{"compound": "W(110) (clean) vs. a-SiO2 (4.1 OH nm⁻²)", "system": "initial uptake of (cyclopentadienyl)tris(dimethylamido)hafnium after the inhibitor thiophene (100 Pa; a layer with a one-molecule gap in each cell wherever it stays), precursor at 10 Pa", "method": "transition-state theory on optB88-vdW//r²SCAN+rVV10 (no better than guessing on published processes)", "remark": "r2SCAN+rVV10 missed its lab check on sticking probabilities; first steps on ideal surfaces, not a film's selectivity; one patch of a glass that a learned potential made; the slab has a lower form; this approach missed its lab check on selectivity; uptake on W(110) is rough", "log10 of the relative uptake rate on W(110) versus SiO2 at 150 °C": 0.0, "log10 of the relative uptake rate on W(110) versus SiO2 at 250 °C": -0.7, "log10 of the relative uptake rate on W(110) versus SiO2 at 350 °C": -2.2}